First-principles data

LaNiZn in P-62m, No. 189 / r²SCAN / net spin moment: 0.00 μB per atom
Fe3Ga2 in I4/mmm, No. 139 / r²SCAN / net spin moment: 1.50 μB per atom
Na3Zn4InF12 in R3, No. 146 / r²SCAN+rVV10 / net spin moment: 0.00 μB per atom
Dy2Pt2O7 pyrochlore / r²SCAN (remark: 4f moments left out) / net spin moment: 0.00 μB per atom
Sc4Zr3N8 in R-3m, No. 166 / r²SCAN / net spin moment: 0.00 μB per atom
WNi9Zn2 in I4/mmm, No. 139 / r²SCAN (remark: the magnetic order is undecided) / net spin moment: 0.00 μB per atom
Ti9Si12Se2S in F222 / r²SCAN / net spin moment: 0.00 μB per atom
SrPtO3 in Pnma, No. 62 / r²SCAN+rVV10 / net spin moment: 0.00 μB per atom